Calculated properties

Task: estimate the DFT-PBEsol result for thallium(I) hexafluoroantimonate in C2/m.
Answer: enthalpy of formation -2.24 eV per atom

Q: What does DFT-PBEsol give for Cd3HgZn3Se7 in R3m?
A: The enthalpy of formation is -0.53 eV per atom.

Q: What does PBEsol+D3 give for CsNaLiLaI₆ in R3?
A: The enthalpy of formation is -1.84 eV per atom.

Task: estimate the DFT-r2SCAN result for BaSnS₂ in Pm.
Answer: enthalpy of formation -1.50 eV per atom

Q: What does DFT-r2SCAN give for SrAg₂GaSi in I4mm?
A: The enthalpy of formation is -0.32 eV per atom.

Q: What does DFT-HSE06 give for LiSrSb in P6₃/mmc?
A: The enthalpy of formation is -1.08 eV per atom.

Q: What does DFT-HSE06 give for ordered Zr₀.₅Ti₀.₅CoSi in Imma?
A: The enthalpy of formation is -0.66 eV per atom.

Task: estimate the TM result for LaAlB2O6 in R-3.
Answer: enthalpy of formation -2.97 eV per atom

Q: What does PET-MAD-S 1.6 (machine-learned potential) give for La3Sn2Ga in P-3m1?
A: The enthalpy of formation is -0.70 eV per atom.

Q: What does SCAN give for ordered Cd₀.₅Mg₀.₅S₀.₂₅Te₀.₇₅ in P3m1?
A: The enthalpy of formation is -0.82 eV per atom.

Q: What does DFT-r2SCAN give for LaNi5Al2 in I4/mmm?
A: The enthalpy of formation is -0.34 eV per atom.

Q: What does rMS-RPBEl give for Pb₃Sn₂S₂Se₃ in R3m?
A: The enthalpy of formation is -0.38 eV per atom.

Q: What does DFT-PBEsol give for LaTi2Ir3 in P4/mmm?
A: The enthalpy of formation is -0.76 eV per atom.

Task: estimate the PET-MAD-S 1.6 (machine-learned potential) result for Zn2GaAl2 in I4/mmm.
Answer: enthalpy of formation 0.14 eV per atom

Q: What does DFT-r2SCAN give for ordered VGe₀.₅Sn₀.₅ in Pmm2?
A: The enthalpy of formation is 0.19 eV per atom.

Q: What does WC give for InGa₂AsSb₂ in I4̄m2 (remark: doubtful: it includes the strain energy of another functional's geometry)?
A: The enthalpy of formation is -0.13 eV per atom.